Calculated properties

| crystal | case | functional | remark | lower limit of log10 of the uptake-rate ratio Mo(110)/Si3N4 at 400 °C | lower limit of log10 of the uptake-rate ratio Mo(110)/Si3N4 at 550 °C | upper end of the range of log10(rate on Mo(110) / rate on Si3N4) for uptake at 400 °C | upper end of the range of log10(rate on Mo(110) / rate on Si3N4) for uptake at 550 °C |
|---|---|---|---|---|---|---|---|
| pristine Mo(110) compared with an amorphous Si3N4 surface carrying 4.3 NH2 and 4.3 NH groups per nm² | initial uptake of MoCl5 after the inhibitor 3-hexyne (100 Pa; a full layer wherever it stays), precursor at 10 Pa | transition-state theory on optB88-vdW//r²SCAN+rVV10 (no better than guessing on published processes) | r2SCAN+rVV10 missed its lab check on sticking probabilities; first steps on ideal surfaces, not a film's selectivity; one patch of a glass that a learned potential made; the limits are for a further step that takes 1 s or no time; the slab has a lower form; this approach missed its lab check on selectivity; uptake on Mo(110) is rough; uptake on Si3N4 may be too high | -4.6 | -6.6 | 0.0 | 0.0 |